| Formula | Theory | Energy from the start [eV] |
|---|---|---|
| Si: the Si(001) surface with 1 N and 1 H added, and 3 Si removed, structure aa93c9 | PBEsol | -0.59 |